Calculated properties

r2SCAN ΔSCF on r2SCAN+rVV10 geometries gives a surface O atom (bonded to 3 La, and to C of the adsorbate; 0.3 Å below the adsorbate-free surface's top heavy atom) beside intact adsorbed acetylacetone (enol) on (0001)-oriented hexagonal La₂O₃ with a hydroxylated surface carrying 10.0 OH sites per nm² (0.83 nm⁻² coverage) (remark: its lab check passed, but had no case like this; one of several forms of this termination; the surface is metastable, as it has a lower form; the substrate's O line converged slowly; at best metastable, as a reacted form is lower; a bond of the surface opens) an O 1s core-level shift excluding final-state screening, relative to the same line of the substrate of 0.97 eV.
r2SCAN ΔSCF on r2SCAN+rVV10 geometries predicts that an O atom (in C5H5FeO3; bonded to O and C; one of 2 alike) of the adsorbed product of the step O-Fe(C5H5)* + O3 → O-Fe(C5H5O3)* (earlier: FeCp2 binds at O-H and loses Cp as CpH) on (101)-oriented α-cristobalite SiO₂ with a single-silanol surface concentration of 4.9 × 10¹⁴ cm⁻² (0.61 nm⁻² coverage) (remark: its lab check passed, but had no case like this; the product may have lower forms) has an O 1s core-level shift excluding final-state screening, relative to the same line of the substrate of 1.60 eV.